- orthorhombic Fe3CeB2 (space group Cmmm): r2SCAN with spin-orbit coupling, self-consistent magnetic anisotropy constant K (r²SCAN, self-consistent) 0.49 MJ/m³, magnetocrystalline anisotropy energy per magnetic site in r2SCAN with self-consistent spin-orbit coupling 0.071 meV
- Fe$_{7}$Co$_{2}$ (space group P$\bar{3}$m1): r2SCAN with spin-orbit coupling, self-consistent magnetic anisotropy constant K (r²SCAN, self-consistent) 0.22 MJ/m³, magnetocrystalline anisotropy energy per magnetic site in r2SCAN with self-consistent spin-orbit coupling 0.0158 meV
- Ni$_{4}$Rh (space group I4/mmm): r2SCAN with spin-orbit coupling, self-consistent magnetic anisotropy constant K (r²SCAN, self-consistent) 1.78 MJ/m³, magnetocrystalline anisotropy energy per magnetic site in r2SCAN with self-consistent spin-orbit coupling 0.126 meV
- Ru$_{2}$MnAl (space group Fm$\bar{3}$m): r2SCAN with spin-orbit coupling, self-consistent magnetic anisotropy constant K (r²SCAN, self-consistent) -0.50 MJ/m³, magnetocrystalline anisotropy energy per magnetic site in r2SCAN with self-consistent spin-orbit coupling -0.163 meV